First-principles data

At the PBE0 level, a Si–Si defect pair (SiAl–SiAl) in rhombohedral perovskite LaAlO3 shows a pair binding energy (Si_Al^{+1} + Si_Al^{+1} → (Si_Al–Si_Al)^{+2}, energy cost of separating the pair) of -0.23 eV. According to r²SCAN with HSE06 band edges, F at the S position (FS) in pyrite-type RuS2 [Pa-3, cubic] (in the growth regime where the defect forms most readily) has an E_f(q = +1, E_F = E_VBM) of -0.14 eV, an E_f(q = 0, E_F = E_VBM) of 1.06 eV and an E_f(q = -1, E_F = E_VBM) of 2.82 eV.